Computed values

Task: estimate the B2GP-PLYP-D3(BJ)//ωB97X-D3(BJ) result for the gas-phase dissociative ionization e⁻ + InCl2(OEt) → InCl2 + OEt⁺ (rearranged) + 2 e⁻ (remark: not checked against measurements).
Answer: thermochemical onset at 0 K 9.21 eV

Q: What does harmonic transition-state theory on RPBE//rev-vdW-DF2 give for the elementary step SiCl₃I* → SiCl₂I* + Cl* on the Ni-terminated (100) surface of δ-Ni₂Si (axes b < a < c) (remark: the saddle is mainly another motion than the bond's breaking)?
A: The log10(kf/s⁻¹) at 200 °C is 8.1, the log10(kf/s⁻¹) at 300 °C is 8.9, the log10(kf/s⁻¹) at 400 °C is 9.5 and the log10 of the reaction probability per gas-surface collision at 300 °C is -6.8.

Task: estimate the r2SCAN+rVV10 result for a polar Pca2_1 ZrO₂(111) slab between the (0001) faces of two titanium electrodes shorted together (6 cation planes thick, hcp Ti strained to fit the film, single domain, polarization counted from cubic fluorite, at the interface that the polarization points toward) (remark: not checked against measurements; the electrode is strained by up to 7.4%; an electrode reconstructed; an interface reacted).
Answer: film–electrode spacing, measured from the outermost cations to the first electrode plane 2.65 Å, buckling Δz of the first electrode plane 1.22 Å, net Bader charge on the half of the electrode adjacent to the interface 4.90 e/nm², average Bader charge of the film's outermost O atoms -1.41 e and maximum vertical offset Δz of the film's O from its outermost cations (positive toward the electrode) 2.65 Å

Q: What does CCSD(T)//ωB97X-D3(BJ) give for the gas-phase ion-pair formation e⁻ + TaHF → TaH⁺ + F⁻ + e⁻ (remark: not checked against measurements; a ground state's spin is unsure)?
A: The thermochemical onset at 0 K is 10.27 eV.

Task: estimate the ωB97M-V//PBE0-D3(BJ) result for gaseous [MoF5]2 (remark: a ground state's spin is unsure).
Answer: multiplicity (2S + 1) of the ground state 3

Q: What does RPBE//rev-vdW-DF2 give for W(CH3)Br adsorbed on W(110) (remark: the same calculation in rev-vdW-DF2 missed its lab check)?
A: The formation energy ΔEf with respect to solid tungsten and gaseous HBr, CH₄ and H₂ is -0.38 eV.

Task: estimate the r2SCAN with an RPA correction result for the (111) ISF in Al1 Sb1 in F4̄3m, no. 216.
Answer: fault energy per unit area 28.7 mJ/m²

Q: What does r2SCAN+rVV10 give for the reaction H(g) → H(surface) on H-covered Mo(110) at a coverage of 7.2 H atoms/nm², starting from the clean surface (0.84 nm² slab cell) (remark: this method missed its lab check)?
A: The average ΔE of reaction over the coverage range from zero to the present coverage is -3.18 eV.

Q: What does HSE06 + Boltzmann transport with a constant mean free path give for As2 Sc3 in Pnma, no. 62 (r2SCAN-relaxed structure, b < a < c) (remark: not checked against measurements)?
A: The transverse orbital magnetoresistance ratio averaged over three axes for field times mean free path of 100 T nm is 1.1 %, the transverse orbital magnetoresistance ratio averaged over three axes for field times mean free path of 1000 T nm is 44 %, the orbital LMR at B × MFP = 100 T nm (mean of three axes) is 0.41 % and the orbital LMR at B × MFP = 1000 T nm (mean of three axes) is 15 %.

Q: What does ωB97M-V//r2SCAN+rVV10 with a CCSD(T) cluster correction give for the etch step (*O)3SiF + HF(g) + H2O(g) → (*O)2SiF2 + *OH + H2O(g) (HF breaking the Si-O back bond, with H2O as the proton's relay) on hydroxylated (101) surface of α-cristobalite SiO₂ with 4.9 single silanol groups nm⁻² (1.63 nm² slab cell) (remark: not checked against measurements; a better way to the gas may need less)?
A: The product desorption energy is 0.50 eV.

Task: estimate the HSE06 on r2SCAN geometries result for an In atom (bonded to 5 O; 3.39 Å from the defect) at an O vacancy holding two H (charge +2; as one H on metal and a hydroxyl; the missing O was bonded to 2 Ga and 2 Zn; nearest metals Ga at 1.8 Å, Ga at 1.9 Å, Zn at 2.6 Å, Zn at 3.4 Å and Zn at 3.6 Å) in underdense amorphous InGaZnO₄ of density 5.24 g/cm³ (remark: such values missed their lab check, which had only other elements; a learned potential made the glass; includes a lasting rearrangement of the glass).
Answer: quadrupole coupling constant C_Q of ¹¹⁵In -263 MHz

Q: What does optB88-vdW//rev-vdW-DF2 give for CH2CCCHCHC adsorbed on Al/Ir-terminated IrAl(110) (remark: the same calculation in rev-vdW-DF2 missed its lab check)?
A: The formation energy with CH₄(g) and H₂(g) as reference states is 7.21 eV.

Task: estimate the r2SCAN meta-GGA result for hydrogen interstitial in a-Ga₂O₃ (q = +1, H attached to an O that binds Ga at 1.89 Å and 2.02 Å, with the second-nearest O 1.7 Å from H) (remark: a learned potential made the glass; this method's wavenumbers just missed their lab check).
Answer: harmonic O-H stretching frequency 3335 cm-1, d(O–H) 0.984 Å and Bader charge on H 0.61 e

Q: What does HSE06-D3(BJ)//r2SCAN+rVV10 give for the reaction O-H* + MoO2Cl2 → O-MoO2Cl* + HCl at a full inhibitor layer of butylamine (bound by BuNH2 + OH* → C4H10N* + H2O; 3.6 per nm²), less one molecule per cell, on amorphous Al₂O₃ film surface with an areal OH density of 7.2/nm² (in-plane cell area 1.11 nm²) (remark: not checked against measurements; an unconfirmed saddle; one patch of a glass that a learned potential made; the slab has a lower form)?
A: The TS energy relative to separated reactants is -0.70 eV and the activation barrier from the adsorbed state is 0.63 eV.

Q: What does B3LYP-D4/C-PCM give for the second transition state in the aqueous oxidation of the Si-H bond of Si(SiH3)(OH)2-H (a cluster model of silicon) by peracetic acid (3 further explicit waters, etchant at 1 mol/L, multistep oxidation; at this point: H transfer)?
A: The Si–H(leaving group) distance is 1.485 Å and the magnitude of the unstable-mode frequency is 487 cm-1.

Q: What does DFT (PBEsol) give for Ru_Al at the Σ5 (210)[001] STGB in L1₂ Al₃Sc (area per solute atom of 1.12 nm²) (remark: not checked against measurements)?
A: The free-surface minus interface segregation energy per solute atom (Rice-Wang, negative = embrittling), with the solute at its as-cleaved surface site is 2.02 eV.

Q: What does DD-r2SCAN give for interstitial Fe in 4H-SiC (spin magnetic moments of 2 and 3 μB in charge states +2 and +1, respectively, metastable in charge state +2) (remark: a lower electronic state was found)?
A: The generalized coordinate change ΔQ, charge states +2/+1 is 1.03 amu^½ Å and the max. atomic displacement, +2/+1 is 0.09 Å.

Q: What does HSE06 hybrid DFT give for interstitial As in zinc-blende GaP in F-43m (with the pure elements as reservoirs) (remark: a lower state may be missing; the guest may have taken a host atom's site; not checked against measurements)?
A: The E_form at the VBM (q = +3) is 3.28 eV and the E_form at the VBM (q = +1) is 3.48 eV.

Task: estimate the transition-state theory on optB88-vdW//r2SCAN+rVV10 result for the reaction O-H* + Ru(tmm)(CO)3 → O-Ru(CO)3(tmm·H)* (Ru(tmm)(CO)3 = tricarbonyl(trimethylenemethane)ruthenium) at a full inhibitor layer of bis(dimethylamino)dimethylsilane (bound by SiMe2(NMe2)2 + H* → SiC4H12N* + C2H7N; 3.1 per nm²), less one molecule per cell, on amorphous Ta₂O₅ film surface with an areal OH density of 4.7/nm² (1.27 nm² supercell, gas pressure 10 Pa) (remark: not checked against measurements; from a constrained structure, not a true saddle; one patch of a glass that a learned potential made; the slab has a lower form; with estimated vibrations).
Answer: Arrhenius activation energy of the surface reaction starting from the adsorbed state at 250 °C 1.05 eV, log10 of the rate constant from the adsorbed state in s⁻¹ at 250 °C 2.9, log10 of the rate constant of the reverse reaction in s⁻¹ at 250 °C 5.8 and log10 of the site-normalized forward reaction rate in s⁻¹ at 250 °C, treating the reaction as irreversible -4.9

Q: What does transition-state theory on optB88-vdW//r2SCAN+rVV10 give for the reaction Ru(EtCp)2 → C14H17Ru* + H* (by C-H scission; Ru(EtCp)2 = bis(ethylcyclopentadienyl)ruthenium) at a full inhibitor layer of methanesulfonic acid (bound by MeSO3H → CH3SO3* + ½ H2; 5.7 per nm²), less one molecule per cell, on bare Ru(0001) (1.57 nm² cell, gas at 10 Pa) (remark: not checked against measurements; with estimated vibrations)?
A: The Arrhenius activation energy of the surface reaction starting from the adsorbed state at 250 °C is 1.39 eV, the log10 of the rate constant from the adsorbed state in s⁻¹ at 250 °C is -0.6 and the lg of the reactive collision probability at the surface at 250 °C is -10.5.

Task: estimate the r2SCAN meta-GGA result for Pca2₁ ZrO₂ with 6.25% Ga on cation sites, compensated by vacancies on 1.56% of O sites ((001) thin film under -2% epitaxial strain, equal biaxial, one Zr₃₀Ga₂O₆₃ SQS supercell, single-domain, Cartesian 1 along the longest lattice vector of the polar cell, 3 along +P with fluorite as the zero of polarization) (remark: not checked against measurements; functionals disagree widely).
Answer: piezoelectric modulus d33,f of a laterally clamped film along the surface normal -0.80 pm/V

Task: estimate the RPBE on rescaled rev-vdW-DF2 geometries result for substitutional Hf at a site 1.8 Å below the Rh(100) surface (remark: the same calculation in rev-vdW-DF2 missed its lab check on pure metals).
Answer: E_f(Hf_Rh) with respect to solid Hf and Rh -2.70 eV and ΔE_seg (this site minus the equivalent site at 3.7 Å depth) -0.45 eV

Q: What does LAK on r2SCAN geometries give for a Ga atom (neighbours O at 1.83, 1.85 and 1.87 Å; nearest metal Zn at 2.68 Å; 1.53 Å from the defect) with the most spin in its sphere at an O vacancy (charge +1; the missing O was bonded to 1 Ga and 3 Zn; nearest metals Ga at 1.5 Å, Zn at 1.9 Å, Zn at 2.2 Å, Zn at 2.3 Å and Zn at 3.4 Å) in gallium zinc oxide (amorphous, 1 Ga per 5 Zn) (remark: not checked against measurements; a learned potential made the glass; the isotropic part lacks core polarization; this form is never the stable one in HSE06)?
A: The isotropic hyperfine parameter for ⁶⁹Ga is 1070 MHz, the principal ⁶⁹Ga hyperfine coupling constant of smallest magnitude is 996 MHz, the ⁶⁹Ga hyperfine principal value (intermediate in magnitude) is 1001 MHz and the gallium-69 principal hyperfine parameter A of largest magnitude is 1213 MHz.

Q: What does r2SCAN meta-GGA give for a Zn atom (neighbours O at 1.97, 1.98 and 2.01 Å; H at 1.67 Å; nearest metal Zn at 2.69 Å; 1.67 Å from the defect) at interstitial H (charge -1; as H on metal; nearest metals Zn at 1.7 Å, Zn at 1.7 Å, Zn at 2.6 Å, Zn at 2.6 Å and Zn at 2.7 Å) in indium zinc oxide (amorphous, 1 In per 3 Zn) (remark: not checked against measurements; a learned potential made the glass; usually not the lowest form at this charge; without the cell's charged background, about 0.2 eV higher per unit of positive charge; with the core hole its sign may differ)?
A: The initial-state Zn 1s core-level shift (CLS) from the mean Zn binding energy in the defect-free film is 0.48 eV and the initial-state Zn 1s core-level binding energy shift relative to the same atom in the defect-free structure is 0.54 eV.

Task: estimate the ωB97M-V//r2SCAN+rVV10 result for the reaction HfCl4 → HfCl3* + Cl* at a full inhibitor layer of ethanethiol (bound by EtSH + OH* → C2H5S* + H2O; 3.3 per nm²) on amorphous HfO₂ film surface with an areal OH density of 6.7/nm² (in-plane cell area 1.19 nm²) (remark: not checked against measurements; one patch of a glass that a learned potential made).
Answer: reaction energy to the adsorbed products, relative to the separated reactants -1.42 eV

Task: estimate the r2SCAN-D4//ωB97X-D3(BJ) result for the gas-phase dissociative electron attachment e⁻ + SeMe(iPr) → Se(iPr)⁻ + CH3 (remark: not checked against measurements).
Answer: thermochemical onset at 0 K 0.64 eV

Q: What does PBEsol on r2SCAN geometries give for Al_i in amorphous Si₂N₂O (averaged over the lowest-energy site in each cell) (remark: not checked against measurements; a learned potential made the glass; charge or spin leaves the guest in some cells; the guest binds to a flaw of the glass in some cells; this method may prefer other sites)?
A: The (1+/0) level relative to the valence band maximum is 1.92 eV.

Task: estimate the rev-vdW-DF2 result for C* on Cu(111).
Answer: q_Bader(ads) -0.61 e, work function change upon adsorption at one adsorbate per 0.9 nm² 0.19 eV and highest unscaled harmonic adsorbate frequency ω_max 521 cm-1

Task: estimate the HSE06 hybrid DFT result for a Zr monovacancy adjacent to an O monovacancy in ordered Hf₀.₅Zr₀.₅O₂ in Pc, no. 7 (polar orthorhombic phase, Hf and Zr in alternate (001) planes, charge -3, spin 1/2, on the O site with 1 Hf and 2 Zr at a mean 2.11 Å, about C1 symmetry, nucleus: Zr with 6 O at 2.00 to 2.28 Å, with the most spin).
Answer: f component of the site's PAW-sphere spin magnetisation 0.001 electrons

Task: estimate the r2SCAN+rVV10 result for Pca2₁ Hf₀.₅Zr₀.₅O₂ with 6.25% Er on cation sites, compensated by vacancies on 1.56% of O sites ((111) thin film under -2% epitaxial strain, equal biaxial, one Hf₁₅Zr₁₅Er₂O₆₃ SQS supercell, single-domain, Cartesian 1 along the longest lattice vector of the polar cell, 3 along +P with fluorite as the zero of polarization) (remark: not checked against measurements).
Answer: piezoelectric modulus d33,f of a laterally clamped film along the surface normal -3.33 pm/V

Q: What does r2SCAN meta-GGA give for interstitial H adjacent to a Sc dopant on a Zr site in monoclinic ZrO₂ (charge 0, C1 symmetry, local vibrational mode: the highest of 3, mainly a stretch of O-H) (remark: rough, as the stretch pulls hard on its neighbours)?
A: The harmonic frequency ω is 3402 cm-1, the wavenumber ν̃ in the harmonic approximation for ²H on the defect's H site is 2475 cm-1 and the ω_harm (¹⁶O→¹⁸O, one O at 0.98 Å from defect H) is 3391 cm-1.

Task: estimate the r2SCAN meta-GGA result for Heusler ScCu₂In in Fm3̄m, no. 225 (remark: not checked against measurements).
Answer: PDOS_In-p(EF)/ΣPDOS(EF) 19 %